DFT results

VNbCN (P3m1) / DFT (PBEsol) / density of states within about 0.2 eV of the Fermi level 0.502 states/eV per atom / mean Fermi velocity 3.607 10⁵ m/s / shear modulus (Hill average) 154.6 GPa / Young's modulus (Hill average) 399.7 GPa / elastic constant C11 575.0 GPa / elastic constant C12 198.1 GPa
W2Nb (I4/mmm) / DFT (r2SCAN) / resistivity times mean free path, ρλ (in the basal plane) 9.131 10⁻¹⁶ Ω m² / resistivity times mean free path, ρλ (along c) 11.20 10⁻¹⁶ Ω m²
PbZnS2 (P-4m2), on the lattice of CdZnS2 / GLLB-SC / theoretical smallest direct gap 2.159 eV
AgTi2 (I4/mmm), -1.5% biaxial strain in the (001) plane / DFT (PBE) / theoretical band gap 0.00 eV